formula, space group, experiment, method, result
YPmNa2Te4, "P2/m, No. 10", -, r²SCAN+rVV10, hole mass (along a) 0.40 m_e; hole mass (along b) 0.42 m_e; hole mass (normal to the ab plane) 2.1 m_e
Re2HgSrO8, "C2/m, No. 12", -, r²SCAN+rVV10, hole mass (along c) 4.6 m_e; hole mass (along a) 10 m_e; hole mass (along b) 12 m_e
NaRaBS3, C2/m, -, r2SCAN meta-GGA, hole mass (along b) 0.67 m_e; hole mass (at 9° from a) 1.2 m_e; hole mass (at 9° from the normal to the ab plane) 15 m_e
K2SiO3, "Cmce, No. 64", -, r2SCAN meta-GGA, hole mass (along a) 5.8 m_e; hole mass (along b) 38 m_e; hole mass (along c) 49 m_e
Mg3TiO2(BO3)2, Pmc21, -, r2SCAN meta-GGA, hole mass (along b) 8.2 m_e; hole mass (along a) 12 m_e; hole mass (along c) 16 m_e
TbDyAg2S4, Cmm2, -, r2SCAN meta-GGA, hole mass (along c) 0.71 m_e; hole mass (along b) 0.74 m_e; hole mass (along a) 0.74 m_e
chalcopyrite AlCuS2, -, "hole mass 1.1 m_e (single crystal, heavy holes, topmost valence band V1, from exciton translation mass 1.0-1.3, exciton reflectivity analysis)", r2SCAN meta-GGA, hole mass (in the ab plane) 1.9 m_e; hole mass (along c) 1.1 m_e
Sn3CdCu2S8, "R-3m, No. 166", -, r2SCAN meta-GGA, hole mass (in the ab plane) 0.79 m_e; hole mass (along c) 5.5 m_e
MnNbO4, P2/c, -, r²SCAN+U, hole mass (at 8° from [10−1]) 0.57 m_e; hole mass (along b) 1.2 m_e; hole mass (at 5° from [101]) 5.2 m_e
WZn2CaN4, "Pmn21, No. 31", -, r2SCAN meta-GGA, hole mass (along b) 0.84 m_e; hole mass (along a) 2.1 m_e; hole mass (along c) 3.2 m_e
ErTb3K4S8, "R-3m, No. 166", -, r²SCAN+rVV10, hole mass (in the ab plane) 0.61 m_e; hole mass (along c) 3.6 m_e
ordered BeBr0.5Cl1.5, "Cm, No. 8", -, r²SCAN+rVV10, hole mass (at 18° from c) 4.0 m_e; hole mass (along b) 5.1 m_e; hole mass (at 18° from the normal to the bc plane) 8.9 m_e
C5H10N2S5, "P-1, No. 2", -, r²SCAN+rVV10, hole mass (at 3° from a) 10 m_e; hole mass (at 13° from c) 21 m_e
ReK3S4, "Cmc21, No. 36", -, r²SCAN+rVV10, hole mass (along c) 4.2 m_e; hole mass (along b) 5.7 m_e; hole mass (along a) 6.0 m_e
NaCuMgSe2, P2/c, -, r2SCAN meta-GGA, hole mass (along b) 1.0 m_e; hole mass (at 12° from the normal to the ab plane) 1.1 m_e; hole mass (at 12° from a) 2.0 m_e
Tl2PaU2Se6, C2/m, -, r²SCAN+rVV10, hole mass (along a) 8.2 m_e; hole mass (along b) 11 m_e